Calculated properties

Within PET-OMAD-S (machine-learned potential), TiWB2 (Pmc21) is found to have a K0 of 263 GPa. Within GGA-PBEsol, In2Au5Pd (No. 55) is found to have a K0 of 148 GPa. Within GGA-PBEsol, MoTa3N4 (No. 10) is found to have a K0 of 359 GPa. Within r²SCAN, InAu5Cu3 (No. 44) is found to have a K0 of 138 GPa. Within MACE-MPA-0 (machine-learned potential), Zr3NbFe4P4 (Pm) is found to have a K0 of 216 GPa. Within MACE-MPA-0 (machine-learned potential), Al5Cu3Ni2 (No. 8) is found to have a K0 of 127 GPa. Within MACE-MPA-0 (machine-learned potential), NbV7Pd (Imm2) is found to have a K0 of 181 GPa. Within GGA-PBEsol, BiAgPd4Ni2 (No. 123) is found to have a K0 of 167 GPa.